Task: estimate the r²SCAN+rVV10 result for VClBr3 (space group Pmn21).
Answer: ΔEf -1.24 eV/atom

Task: estimate the SOGGA result for In4P3Sb (space group Amm2, #38).
Answer: theoretical VBM–CBM gap 0.00 eV

Task: estimate the rVV10 result for α-SeO2 (ε_biax = -3% in the (001) plane) (remark: without LO-TO splitting).
Answer: top zone-centre optical mode 870 cm-1

Task: estimate the GGA-PBEsol result for MgVO3 (space group Cmcm).
Answer: incompressibility 116 GPa

Task: estimate the PET-MAD-S 1.6+D3(BJ) (machine-learned potential) result for In4GeSb2Se (space group I-42m, #121).
Answer: softest optical mode frequency at q = 0 (negative if unstable) 37.62 cm-1

Q: What does PET-OMAD-S (machine-learned potential) give for FeB-type LaSi?
A: The incompressibility is 66 GPa.

Q: What does evGW@r²SCAN give for InHCl (space group I4/mmm)?
A: The theoretical smallest valence-to-conduction band gap at the same k-point is 5.575 eV.

Task: estimate the r²SCAN+rVV10 result for Hf2CGe (space group R3m, #160) (remark: doubtful: it includes the strain energy of another functional's geometry).
Answer: ΔEf -0.92 eV/atom

Task: estimate the HSE result for rock-salt HgSe (space group Fm-3m).
Answer: average DOS within approximately ±0.4 eV of the Fermi level 0.411 states/eV per atom and highest Γ-point phonon frequency of the simulation cell 153.9 cm-1

Q: What does PET-OMat-S (machine-learned potential) give for Al2PSb (space group P3m1, #156) (uniaxial strain ε = +1.5% along [11-20])?
A: The average lattice thermal conductivity at 300 K is 24.74 W/mK, the phonon thermal conductivity perpendicular to the c-axis at 300 K is 28.14 W/mK, the lattice thermal conductivity in the c direction at 300 K is 17.93 W/mK and the average lattice thermal conductivity of the isotopically pure crystal at 300 K is 25.14 W/mK.

Q: What does MACE-MPA-0 (machine-learned potential) give for AgNi2Ga (space group P4/mmm) (remark: without LO-TO splitting)?
A: The top zone-centre optical mode is 229 cm-1.

Task: estimate the HSE result for Mg4NbO5 (space group I4/m).
Answer: average DOS within approximately ±0.4 eV of the Fermi level 0.185 states/eV per atom

Q: What does GGA-PBEsol give for CdZnSe2 (space group Pmc21)?
A: The softest optical mode frequency at q = 0 (negative if unstable) is 35.78 cm-1.

Q: What does AFQMC give for CaO2 (space group C2/c, #15)?
A: The E_coh is 4.583 eV/atom.

Q: What does GGA-PBEsol give for AlCaSi (space group P4/nmm, #129)?
A: The incompressibility is 56 GPa.

Q: What does GGA-PBEsol give for Zn3Cd2SSe4 (space group R3m, #160) (remark: doubtful)?
A: The mean clamped-ion dielectric constant is 7.452 and the n∞ (orientational average) is 2.730.